First-principles data

r2SCAN on r2SCAN+rVV10 geometries predicts that a surface Ru atom (bonded to 9 Ru, and to 2 O of the adsorbate; 0.1 Å above the adsorbate-free surface's top heavy atom; one of 2 alike) beside intact adsorbed RuO4 on Ru(0001) (clean surface) (coverage 0.99 per nm²) (remark: partly dissociated, with a bond stretched by over 18%; at best metastable, as a reacted form is lower) has an atoms-in-molecules (AIM) charge on Ru in the ground state of 0.39 e and a Q$_{Bader}$ of Ru (final state, incl. core-hole charge) of 0.07 e.